Simulation summary

We ran GGA-PBEsol on Zr8Sn3SiGe4 [No. 8] and found that its DOS within ~0.4 eV of EF is 0.357 states/eV per atom and its mixing energy relative to Zr2SiGe and Zr2SnGe in the Pmc21 structure is 2.473 meV/atom.

We ran RPA@r2SCAN on Sc4PN3 [Pm-3m] (remark: doubtful: the cell and its end members may not have kept one structure) and found that its mixing energy relative to ScN and ScP in the Fm-3m structure is 384.2 meV/atom.